{"compound": "Cs2KRbCa4Bi4", "space_group": "I4mm, no. 107", "method": "MS2", "remark": "doubtful: it includes the strain energy of another functional's geometry", "mixing enthalpy with respect to P4mm CsRbCa2Bi2 and P4mm CsKCa2Bi2 [meV atom⁻¹]": 0.101}